DFT results

According to r²SCAN+rVV10, rhombohedral BaSrCuGe (#160) has an EFG V$_{zz}$ (Ge) of -1.41 ×10²¹ V/m², an electric field gradient asymmetry η at the germanium nucleus of 0.00, a magnitude of C$_Q$(Ge) of 6.70 MHz and a highest NQR transition frequency for Ge of 1.12 MHz.

According to r²SCAN, orthorhombic TaFeAs (#62) has an EFG V$_{zz}$ (Ta) of -11.5 ×10²¹ V/m², an electric field gradient asymmetry η at the tantalum nucleus of 0.63, a magnitude of C$_Q$(Ta) of 880 MHz, a highest NQR transition frequency for Ta of 181 MHz, an EFG V$_{zz}$ (Fe) of -1.12 ×10²¹ V/m² and an electric field gradient asymmetry η at the iron nucleus of 0.31.

At the r²SCAN shifted to the HSE06 gap level, monoclinic LiHoO$_2$ (#14) shows a b-axis refractive index at 589 nm of 1.84, a refractive index at 589 nm in a direction 47° from the a axis of 1.84 and a refractive index at 589 nm at 18° to the c axis of 1.86.

At the r²SCAN level, YPd4 (Imma) shows a ρλ along the worst axis of 25.7 ×10⁻¹⁶ Ω m².

According to r²SCAN, trigonal HfTa$_3$Cr$_8$ (#156) has a ρλ along the worst axis of 17.7 ×10⁻¹⁶ Ω m².

At the r²SCAN + SOC level, tetragonal Ag$_6$Se$_2$S (#136) shows a magnitude of the valence-band spin splitting of 0.00 meV, a linear-in-k valence-band spin-splitting parameter of 0.00 eV Å, a conduction-electron spin splitting of 0.00 meV and a conduction-band spin-splitting coefficient α of 0.00 eV Å.

At the r²SCAN level, Ir2CuB (Cmcm) shows a G of 99.7 GPa, a modulus of elasticity of 266 GPa, a Poisson's ratio (μ) of 0.33, a crystal density of 16.1 g/cc, a bulk modulus under hydrostatic loading of 257 GPa and a universal anisotropy index A^U of 1.0.

At the r²SCAN level, Ho2SiO4S (Pbcm) shows a S 3p electron count per atom (filled states) of 4.8 and a centre of gravity of the occupied S 3p states with respect to the top of the valence band of -2.02 eV.

At the r²SCAN level, NiAs-type nickel polonide shows a Ni 3d electron count per atom (filled states) of 9.0, a normalized first moment of the occupied Ni 3d projected density of states about E$_F$ of -1.76 eV, a Po 6p electron count per atom (filled states) of 4.2 and a normalized first moment of the occupied Po 6p projected density of states about E$_F$ of -4.20 eV.

At the r²SCAN level, tetragonal LaPdGeP (#129) shows an unscreened Drude plasma frequency ħω_p of 3.77 eV, an unscreened plasma energy (minimum over polarisation directions) of 2.10 eV, a lowest plasmon frequency of 15.28 eV, a total solar absorptance of an opaque surface of 57 %, a daylight transmittance of a 10 nm film of 33 % and a width of the energy range where the principal components of Re ε differ in sign of 0.00 eV.

According to HSE06, RbKPdSe2 (Imm2) has a calculated band gap E$_g$ of 1.74 eV.

According to r²SCAN+rVV10, orthorhombic Ba$_2$MgBi$_2$ (#36) has a Pugh ratio (K/G) of 1.76, a longitudinal wave speed c$_L$ of 2.94 km s⁻¹, a shear sound velocity of 1.67 km s⁻¹, a Debye velocity of 1.86 km s⁻¹, a Θ$_D$ of 162 K and a minimum lattice thermal conductivity of 0.30 W/m-K.

According to r²SCAN, LaAuZn2Ge (Imm2) has a ⟨V$_{Bader}$⟩(La) of 22.5 Å³, a ⟨V$_{Bader}$⟩(Au) of 24.2 Å³, a ⟨V$_{Bader}$⟩(Zn) of 15.9 Å³ and a ⟨V$_{Bader}$⟩(Ge) of 21.1 Å³.

According to r²SCAN+rVV10 shifted to the HSE06 gap, monoclinic SrCa$_2$PbCl$_8$ (#10) has a n$_∞$ of 1.76, an electronic contribution to the dielectric constant of 3.09, an index of refraction at 589 nm of 1.79, a double refraction at long wavelengths of 0.031, an optical anisotropy Δn (589 nm) of 0.032 and an Abbe number of 32.

At the r²SCAN level, rhombohedral LaY$_2$Ir$_9$ (#166) shows an interband part of Im ε(ω) at a photon energy of 0.5 eV of 115, an interband part of Im ε(ω) at a photon energy of 0.75 eV of 62, an interband part of Im ε(ω) at a photon energy of 1 eV of 54, an interband part of Im ε(ω) at a photon energy of 1.25 eV of 50, an interband part of Im ε(ω) at a photon energy of 1.5 eV of 47 and an interband part of Im ε(ω) at a photon energy of 2 eV of 31.

According to r²SCAN, tetragonal silicon dioxide (#82) has an EFG V$_{zz}$ (Si) of 0.55 ×10²¹ V/m² and an electric field gradient asymmetry η at the silicon nucleus of 0.53.

According to r²SCAN, orthorhombic Ca$_2$AgZn (#38) (remark: metallic, and in good metals electrons carry most of the heat) has a Pugh ratio (K/G) of 2.39, a longitudinal wave speed c$_L$ of 3.79 km s⁻¹, a shear sound velocity of 1.96 km s⁻¹, a Debye velocity of 2.20 km s⁻¹, a Θ$_D$ of 219 K and a minimum lattice thermal conductivity of 0.48 W/m-K.

At the r²SCAN level, orthorhombic Sr$_5$Zr$_3$F$_{22}$ (#18) shows a Bader partial charge averaged over Sr sites of 1.74 e, a Bader partial charge averaged over Zr sites of 2.91 e and a Bader partial charge averaged over F sites of -0.79 e.

According to r²SCAN, hexagonal CaPd$_6$Sn (#187) has a Bader partial charge averaged over Ca sites of 1.32 e, a Bader partial charge averaged over Pd sites of -0.35 e and a Bader partial charge averaged over Sn sites of 0.80 e.

According to r²SCAN, cubic VFeRuSi (#216) has an interband part of Im ε(ω) at a photon energy of 3 eV of 26 and an interband part of Im ε(ω) at a photon energy of 5 eV of 12.

According to HSE06, α-cadmium indium selenide has a calculated minimum vertical gap between the valence and conduction bands of 1.82 eV, a calculated fundamental gap including spin–orbit effects of 1.69 eV and a calculated minimum direct band gap with spin-orbit coupling of 1.69 eV. In experiments on CdIn2Se4 (P-42m), the smallest direct gap is 1.72 eV (pseudocubic, 300 K, optical) and the band gap is 1.51 eV (α, 300 K, indirect, absorption).

At the r²SCAN level, Ti3MoGa4 (Pmn21) shows a Bader partial charge averaged over Ti sites of 1.07 e, a Bader partial charge averaged over Mo sites of -0.29 e and a Bader partial charge averaged over Ga sites of -0.73 e.

At the r²SCAN+U+rVV10 level, Tl2CdMnBr6 (R-3) shows a conduction-band effective mass parallel to the ab plane of 0.58 m0 and a c-axis electron effective mass of 0.41 m0.

At the r²SCAN+rVV10 level, Na3Ac3US8 (R-3m) shows a NN U–S separation of 2.74 Å, a NN Ac–S separation of 2.96 Å and a NN Na–S separation of 2.97 Å.